crystal & symmetry & theory & remark & result & lab value \\
\hline
Lu$_{2}$O$_{3}$(110) on a PbSe(110) substrate & - & r2SCAN+rVV10 & - & work of separation 0.767 J m-2; shortest film–substrate distance 2.28 Å; potential step due to the interface dipole -1.04 eV & - \\
LiC$_{6}$ & P6/mmm, no. 191 & r²SCAN & - & magnetization M 0.0 μB per atom & - \\
LiF(100) on a RbO(013) substrate, coincidence cell 3 & - & r2SCAN+rVV10 with HSE06 band edges & - & valence band offset (LiF relative to RbO) -7.27 eV; conduction band offset (LiF relative to RbO) 1.08 eV & - \\
Fm-3m Pt(100) on Pmc21 AlGaN2(100) [wurtzite (11-20)], fit 4 & - & r2SCAN+rVV10 & this method failed a lab check: work of separation & work of separation 2.90 J m-2 & - \\
amorphous SiO$_{2}$/HfO$_{2}$ with a mixed-oxide dipole layer (75% Ga, 25% Tl) & - & r²SCAN & a learned potential made the glass & thickness increase 2.25 Å; E$_{form}$ per cation w.r.t. crystalline oxide -0.034 eV & - \\
CaF$_{2}$(111) on a Si(111) substrate & - & r2SCAN+rVV10 with HSE06 band edges & - & valence band offset (CaF$_{2}$ relative to Si) -4.23 eV; conduction band offset (CaF$_{2}$ relative to Si) 4.14 eV & the interface of Si with CaF2: conduction band offset = 2.3 eV (CaF2's edge is the higher, film, (111) face, XPS) \\
Pd$_{2}$B(101) contact to CuGaS$_{2}$(101) & - & r2SCAN+rVV10 with HSE06 band edges & this method failed a lab check: a barrier's change between two metals on one substrate & Schottky barrier height for electrons 1.09 eV; Schottky barrier height for holes 1.09 eV & - \\
Pnma Ni2Si(001) on R-3c GaF3(10-14) & - & r2SCAN+rVV10 & this method failed a lab check: work of separation & work of separation 1.23 J m-2 & - \\
MoTe$_{2}$/WSe$_{2}$ bilayer & - & r2SCAN+rVV10 with HSE06 band edges & - & conduction band offset (MoTe$_{2}$ relative to WSe$_{2}$) -0.228 eV & - \\
Y$_{2}$C$_{3}$(100) on a MgO(100) substrate & - & r2SCAN+rVV10 & - & shortest film–substrate distance 2.27 Å; potential step due to the interface dipole 0.221 eV & - \\
Ta8CoSi3 & P4/nnc & r²SCAN & - & E$_{f}$ -0.6 eV atom⁻¹ & - \\
CaF$_{2}$(111) on a BaO$_{2}$(001) substrate, coincidence cell 2 & - & r2SCAN+rVV10 & - & work of separation 0.333 J m-2; shortest film–substrate distance 2.57 Å; potential step due to the interface dipole -0.0204 eV & - \\